{"compound": "fluorinated (-111) surface of monoclinic HfO2 with 18.3 F atoms per nm²", "system": "C atom (bonded to O and Co; C-O 1.14 Å, C-Co 1.80 Å; one of 5 alike) of intact adsorbed dicobalt hexacarbonyl tert-butylacetylene, coverage 0.76 per nm²", "method": "r2SCAN on r2SCAN+rVV10 geometries", "remark": "the surface is metastable, as it has a lower form; a bond of the surface opens", "Bader charge of C (ground state) [e]": 1.04, "range of the initial-state C 1s shifts over the like atoms (highest less lowest) [eV]": 0.33}
{"compound": "pristine Pt(111)", "system": "C atom (bonded to O and 2 C, and to Pt of the surface; C-O 1.36 Å, C-C 1.49 to 1.53 Å, C-surface Pt 2.11 Å) of intact adsorbed hexafluoroacetylacetone (enol), coverage 0.94 per nm²", "method": "r2SCAN on r2SCAN+rVV10 geometries", "Bader charge of C (ground state) [e]": 0.64, "Bader charge of C (with the core hole, counting its charge) [e]": -0.38, "adsorbate's gain of Bader electrons with the core hole (which overstates the charge transfer)": 0.91}
{"compound": "bare β-Ga2O3(010)", "system": "C atom (in C4H10Ga; bonded to 2 H, C and Ga; C-C 1.53 Å, C-Ga 1.96 Å) of reacted GaEt3 (split into C4H10Ga (on O) and C2H5 (on Ga)), coverage 0.73 per nm²", "method": "r2SCAN on r2SCAN+rVV10 geometries", "remark": "the surface is metastable, as it has a lower form; other products may be lower", "Bader charge of C (ground state) [e]": -0.39, "Bader charge of C (with the core hole, counting its charge) [e]": -1.19, "adsorbate's gain of Bader electrons with the core hole (which overstates the charge transfer)": 0.16}
{"compound": "amorphous Al2O3 with 7.2 OH per nm²", "system": "C atom (in a molecule with no bond to the surface; bonded to 2 F and C; one of 2 alike) of intact adsorbed hexafluorobutadiene, coverage 0.90 per nm²", "method": "r2SCAN on r2SCAN+rVV10 geometries", "remark": "one small patch, and a learned potential made the glass; the surface is metastable, as it has a lower form", "Bader charge of C (ground state) [e]": 1.09, "Bader charge of C (with the core hole, counting its charge) [e]": 0.31, "adsorbate's gain of Bader electrons with the core hole (which overstates the charge transfer)": 0.08, "range of the initial-state C 1s shifts over the like atoms (highest less lowest) [eV]": 0.14}
{"compound": "4H-SiC", "space_group": "P63mc", "system": "As on Si's site next to Cl on C's site, 4H polytype, charge +2, on the Si site with 4 C at 1.89 to 1.90 Å and the C site with 4 Si at 1.89 Å", "method": "r2SCAN", "Bader charge of C (mean over 3 atoms 4.1 Å from the defect's centre) [e]": -2.71, "Bader charge of C (one atom 4.3 Å from the defect's centre) [e]": -2.74}
{"compound": "W", "space_group": "Pm-3n", "system": "C_i migration, at the highest saddle for diffusion in three dimensions, C next to 5 W", "method": "r2SCAN", "Bader charge of C [e]": -1.45, "Bader volume of C [Å³]": 9.1}
{"compound": "bare diamond(100), with symmetric dimers (2×1)", "system": "surface C atom (bonded to H and 3 C; 0.1 Å above the adsorbate-free surface's top heavy atom) beside reacted Hf(NMe2)4 (split into C8H23HfN4 (on C) and H (on C)), coverage 0.99 per nm²", "method": "r2SCAN on r2SCAN+rVV10 geometries", "remark": "other products may be lower", "Bader charge of C (ground state) [e]": 0.02, "Bader charge of C (with the core hole, counting its charge) [e]": -0.99}
{"compound": "clean anatase TiO2(101)", "system": "C atom (bonded to O and 2 C; one of 2 alike) of intact adsorbed acetylacetone (enol), coverage 0.86 per nm²", "method": "r2SCAN on r2SCAN+rVV10 geometries", "remark": "less sure, as electrons probably drifted into a level that the hole pulls down", "Bader charge of C (with the core hole, counting its charge) [e]": -0.31, "adsorbate's gain of Bader electrons with the core hole (which overstates the charge transfer)": 0.17}
{"compound": "structurally distorted (100)-oriented cubic TaN with a bare surface", "system": "C atom (bonded to 2 H, C and Al) of intact adsorbed AlEt3, coverage 0.65 per nm²", "method": "r2SCAN on r2SCAN+rVV10 geometries", "remark": "the thin slab distorts; the surface is metastable, as it has a lower form; the hole is probably overscreened in this small cell", "Bader charge of C (with the core hole, counting its charge) [e]": -1.29, "adsorbate's gain of Bader electrons with the core hole (which overstates the charge transfer)": 0.33}
{"compound": "non-crystalline InGaZnO4 carrying 6.9 OH per nm² of surface", "system": "C atom (bonded to 3 H and Pt; one of 3 alike) of intact adsorbed Pt(MeCp)Me3, coverage 0.86 per nm²", "method": "r2SCAN on r2SCAN+rVV10 geometries", "remark": "one small patch, and a learned potential made the glass; the surface is metastable, as it has a lower form; partly dissociated, with a bond stretched by over 18%; a bond of the surface opens", "Bader charge of C (ground state) [e]": -0.06, "Bader charge of C (with the core hole, counting its charge) [e]": -1.02, "adsorbate's gain of Bader electrons with the core hole (which overstates the charge transfer)": 0.21, "range of the initial-state C 1s shifts over the like atoms (highest less lowest) [eV]": 0.18}
{"compound": "bare AlN (10-10) substrate", "system": "C atom (bonded to 3 H and Pt; C-Pt 2.07 Å) of adsorbed Pt(MeCp)Me3 (with a ligand detached from its metal), coverage 1.08 per nm²", "method": "r2SCAN on r2SCAN+rVV10 geometries", "remark": "partly dissociated, with a bond stretched by over 18%", "Bader charge of C (ground state) [e]": -0.17, "Bader charge of C (with the core hole, counting its charge) [e]": -1.07, "adsorbate's gain of Bader electrons with the core hole (which overstates the charge transfer)": 0.21}
{"compound": "α-cristobalite SiO2(101) slab carrying 4.9 OCH3 per nm² of surface", "system": "surface C atom (bonded to 3 H, and to C of the adsorbate; 1.7 Å above the adsorbate-free surface's top heavy atom) beside reacted GaMe3 (split into C2H6Ga (on O) and C2H6 (with CH3 from the slab, with no bond to the surface)), coverage 0.61 per nm²", "method": "r2SCAN on r2SCAN+rVV10 geometries", "remark": "other products may be lower", "Bader charge of C (ground state) [e]": 0.01, "Bader charge of C (with the core hole, counting its charge) [e]": -1.08}
{"compound": "Ru(0001)-(1×1)-H with H in all fcc hollows", "system": "C atom (in a molecule with no bond to the surface; bonded to 2 H and 2 C; one of 2 alike) of intact adsorbed trimethyl(pyrrolidino)silane, coverage 0.99 per nm²", "method": "r2SCAN on r2SCAN+rVV10 geometries", "Bader charge of C (ground state) [e]": 0.04, "Bader charge of C (with the core hole, counting its charge) [e]": -1.08, "adsorbate's gain of Bader electrons with the core hole (which overstates the charge transfer)": 0.25}
{"compound": "pristine Ir(111)", "system": "C atom (in C11H10Co2O5; bonded to H, C and 2 Co) of the adsorbed product of the step CCTBA → CO* + C11H10Co2O5* (CCTBA dissociates at its Co-C bond), coverage 0.98 per nm²", "method": "r2SCAN on r2SCAN+rVV10 geometries", "remark": "the product may have lower forms", "Bader charge of C (ground state) [e]": -0.26}
{"compound": "clean Si(100)-p(2×2) with buckled dimers", "system": "C atom (in C6H18N3Ti; bonded to 3 H and N; C-N 1.44 Å; one of 5 alike) of the adsorbed product of the step Ti(NMe2)4 → Ti(NMe2)3* + NMe2*, coverage 0.85 per nm²", "method": "r2SCAN on r2SCAN+rVV10 geometries", "remark": "the product may have lower forms", "Bader charge of C (ground state) [e]": 0.37, "Bader charge of C (with the core hole, counting its charge) [e]": -0.76, "adsorbate's gain of Bader electrons with the core hole (which overstates the charge transfer)": 0.24, "range of the initial-state C 1s shifts over the like atoms (highest less lowest) [eV]": 0.18}
{"compound": "bare β-Si3N4(0001)", "system": "C atom (in C6H14NSi; bonded to 2 H and C, and to Si of the surface; C-C 1.54 Å, C-surface Si 1.89 Å) of reacted SiH3(NiPr2) (split into C6H14NSi (on N and Si), H (on Si) and 2 × H (on N)), coverage 0.67 per nm²", "method": "r2SCAN on r2SCAN+rVV10 geometries", "remark": "the surface is metastable, as it has a lower form; other products may be lower", "Bader charge of C (ground state) [e]": -0.72, "Bader charge of C (with the core hole, counting its charge) [e]": -1.40, "adsorbate's gain of Bader electrons with the core hole (which overstates the charge transfer)": 0.25}